{"formula": "bare β-Si3N4(0001)", "case": "I atom (bonded to Si, and to Si of the surface; one of 2 alike) of intact adsorbed SiH2I2, coverage 0.67 per nm²", "xc": "HSE06 ΔSCF on r2SCAN+rVV10 geometries", "remark": "its lab check passed, but had no case like this; the surface is metastable, as it has a lower form; at best metastable, as a reacted form is lower", "I 3d5/2 BE (vs. E_vac of the adsorbate-free surface, one-point calibration to experiment) [eV]": 627.05}